crystal & symmetry & system & theory & result \\
\hline
NbNiAs2 & Pnma & no spin & r²SCAN+rVV10 & mass density 7.77 g cm⁻³; cohesive energy per atom 4.85 eV atom⁻¹; N(E_F) 0.374 per eV per atom \\
N4NiWZr & P1 & - & r²SCAN & mass density 7.62 g cm⁻³; cohesive energy per atom 6.07 eV atom⁻¹ \\
Ba2NiO5Pd & Pmma & - & r²SCAN+U & mass density 6.21 g cm⁻³ \\
As2BaGe6In2 & P6_3/mmc & - & r²SCAN & mass density 5.52 g cm⁻³; energy relative to competing phases 37 meV/atom; cohesive energy per atom 3.59 eV atom⁻¹; N(E_F) 0.01 per eV per atom \\